Simulation summary

[vdW-DF-cx] Na6SbBi in P-6m2, (11-20) surface, 13.4 Å film (remark: doubtful: it includes the strain energy of another functional's geometry): surface energy per unit area = 0.44 J/m^2